First-principles data

crystal	functional	result
LaC2/InAlAs2(110) interface	DFT (r2SCAN)	γ_int 0.08 J m⁻²
hexagonal CdSe(11-20)/orthorhombic Ba2ZnBi2(010) stack	r2SCAN+rVV10	separation work 0.78 J m⁻²; shortest nearest-neighbor distance across the interface 3.00 Å; interface dipole Δ 2.28 eV
InAlP (62.5% In)/AlAs heterojunction (substrate: GaAs(110))	HSE06 + spin-orbit coupling	conduction band discontinuity ΔE_c (positive if higher in AlAs) -0.042 eV; valence band discontinuity ΔE_v (positive if higher in In0.625Al0.375P) -0.067 eV; computed energy gap of In0.625Al0.375P 2.078 eV; computed energy gap of AlAs 1.969 eV
NbC on Si(110)	DFT (r2SCAN)	γ_int 0.73 J m⁻²